Calculated properties

Ca2MgPt7P3 in I-4m2, neutral Ca vacancy, 26-atom cell, from the pure elements
functional: PET-OMAD-S (machine-learned potential)
formation enthalpy: 3.71 eV

PdPtRhNb in I-4m2, tetragonal, neutral Rh antisite on the Nb site, 32-atom cell, from the pure elements
functional: r²SCAN+SOC
formation enthalpy: 2.16 eV

Ag2K3F7 in Ccce, orthorhombic, neutral F vacancy (site 2 of 3), 24-atom cell, from the pure elements
functional: r2SCAN
remark: doubtful
formation enthalpy: 2.80 eV

In2Ir in Fm-3m, cubic, neutral Ir self-interstitial, 24-atom cell, Ir-rich
functional: r²SCAN-L
remark: doubtful: it includes the strain energy of another functional's geometry
formation enthalpy: -0.02 eV

WNbS4 in P1, triclinic, neutral W antisite on the Nb site, 36-atom cell, from the pure elements
functional: SG4
remark: doubtful: it includes the strain energy of another functional's geometry
formation enthalpy: 0.70 eV

Fe2Gd in Fd-3m, cubic, neutral Gd vacancy, 24-atom cell, Fe-rich
functional: PET-OMat-S (machine-learned potential)
formation enthalpy: 1.65 eV

Pd4BaB in Pnma, orthorhombic, neutral Pd self-interstitial, 24-atom cell, from the pure elements
functional: r²SCAN+rVV10
formation enthalpy: 2.46 eV

AlMoSr4O8 in Cmmm, orthorhombic, neutral Al self-interstitial, 28-atom cell, from the pure elements
functional: LDA
remark: doubtful: it includes the strain energy of another functional's geometry
formation enthalpy: 1.92 eV

Ni6ScP4 in P-6m2, hexagonal, neutral P vacancy (6-fold site), 33-atom cell, from the pure elements
functional: HSE06
remark: doubtful: it includes the strain energy of another functional's geometry
formation enthalpy: 1.65 eV

SnSi6 in Cm, monoclinic, neutral Sn vacancy (site 1 of 2), 42-atom cell, Sn-rich
functional: SevenNet-0 (machine-learned potential)
formation enthalpy: 1.28 eV

TiWTa2C4 in Cmmm, orthorhombic, neutral C vacancy (next to 2 Ta, 2 Ti and 2 W), 32-atom cell, from the pure elements
functional: SevenNet-0 (machine-learned potential)
formation enthalpy: 0.10 eV

BiMgO3 in R-3, rhombohedral, neutral H interstitial defect, 70-atom cell, from the pure elements
functional: HSE06
remark: doubtful: it includes the strain energy of another functional's geometry
formation enthalpy: -0.67 eV